## W2O11P2 (space group P42/m, #84)
r2SCAN+rVV10, with faces that a learned potential relaxed and DFT didn't results
energy of formation of a 5 nm nanocrystal based on surface slabs optimised with an ML potential instead of DFT: -2.225 eV per atom

## barium nickel oxide BaNiO3 (space group R-3m, #166), neutral O vacancy, O-rich
r2SCAN+U results
ΔEf: 0.50 eV

## Ba32Ga12O (space group P1)
r2SCAN meta-GGA results
average volume per atom: 42.9 Å^3/atom

## Hf8HgZn2C6Bi (space group P21/m)
r2SCAN meta-GGA results
shear modulus: 93 GPa
tensile modulus: 230 GPa

## Ti-V-W-Hg compound TiV4W8Hg2 (space group C2/m, #12)
DFT (PBEsol) results
mass per unit volume: 14.86 g cm⁻³
E_hull (compound itself excluded from the hull): 20 meV per atom
DOS at EF: 0.51 per eV per atom

## ordered Sn0.2Si0.8 (space group I41/a, #88)
HSE06 hybrid DFT results
computed min. direct gap: 1.71 eV
computed band gap with SOC: 1.04 eV

## N4O4 (space group P21/c, #14)
r2SCAN+rVV10 results
average volume per atom: 14.5 Å^3/atom

## zirconium tantalum indium carbide Zr2TaInC2 (space group P63/mmc, #194)
r2SCAN meta-GGA results
mass per unit volume: 8.85 g cm⁻³
crystal binding energy relative to isolated atoms: 6.99 eV per atom
DOS at EF: 0.253 per eV per atom

## LiCd8Be6AlTe16 (space group P-4)
r2SCAN+rVV10 results
total magnetic moment per atom: 0.00 μB/atom

## Pt-Ti-Al compound Pt2TiAl (space group P63/mmc, #194)
r2SCAN meta-GGA results
formation enthalpy: -1.06 eV per atom

## potassium cadmium telluride K2Cd3Te4 (space group C2/c, #15), (100) face
r2SCAN+rVV10 results
surface energy σ: 0.29 J m-2

## BiAl(BO3)2 (space group P63/m), neutral O vacancy
r2SCAN meta-GGA results
vacancy-induced change in total magnetic moment: 0.00 Bohr magnetons

## SnIr3Zr2ScTe2 (space group Cm, #8), (010) face
r2SCAN meta-GGA results
molecular CH4 adsorption energy (DFT, r2SCAN): -0.28 eV

## Ga2Zr8CsSi4As2 (space group Cmmm, #65)
r2SCAN meta-GGA results
surface energy of the most stable facet and termination: 0.23 J m-2
WF of the most easily formed facet in its most stable termination: 1.94 eV

## lithium manganese oxide Li4Mn7O16 (space group R-3m, #166)
r2SCAN+U results
remark: the magnetic order is undecided
maximum local magnetic moment: 3.22 Bohr magnetons
Js: 0.13 T
unsigned degree of spin polarisation at EF: 100 %
E(lowest non-FM order) − E(FM): -1 meV per magnetic atom

## cesium silver selenide CsAg3Se2 (space group C2/m, #12)
r2SCAN+rVV10 results
formation enthalpy: -0.53 eV per atom

## Ba-La-Zn compound Ba2La3Zn4 (space group I4/mmm, #139)
r2SCAN+rVV10 results
remark: the magnetic order is undecided
maximum local magnetic moment: 0.14 Bohr magnetons
Js: 0.02 T
unsigned degree of spin polarisation at EF: 11 %

## potassium sodium gold oxide KNa2AuO2 (space group Ibam, #72)
HSE06 hybrid DFT results
computed min. direct gap: 3.06 eV
computed band gap with SOC: 2.72 eV

## rubidium zirconium sulfide RbZr2S4 (space group P21/m, #11), (12-2) face
r2SCAN meta-GGA results
surface energy σ: 0.38 J m-2

## ordered YGe0.5Si0.5 (space group P21/m, #11), (001) face
r2SCAN meta-GGA results
surface energy σ: 1.06 J m-2

## SnGe7 (space group P-43m), (211) surface
r2SCAN+rVV10 results
surface energy σ: 1.18 J m-2

## KFe12Sn3Sb3 (space group P-62m)
r2SCAN meta-GGA results
total magnetic moment per atom: 1.65 μB/atom

## potassium titanium tungsten nitride KTi2W2N5 (space group R-3m, #166)
r2SCAN meta-GGA results
average volume per atom: 10.7 Å^3/atom

## SbPS4 (space group P-1, #2)
r2SCAN+rVV10 results
total magnetic moment per atom: 0.00 μB/atom